PBEsol gives Mn2Fe2Ni3 [I4mm] (remark: doubtful) a lattice constant a of 2.436 Å and a lattice constant c of 24.58 Å.